Simulation summary

Formula; Symmetry; Case; Theory; True stress in compression at 0.8% strain [GPa]; True stress in compression at 2% strain [GPa]; True stress in compression at 4% strain [GPa]; True stress in compression at 6% strain [GPa]; True stress in compression at 8% strain [GPa]; True stress in compression at 10% strain [GPa]
Al₃Ta; I4/mmm; D0₂₂ lattice compressed along [100] under uniaxial stress, transverse and shear stresses relaxed; RPBE; 1.62; 4.07; 8.12; 12.1; 15.5; 17.7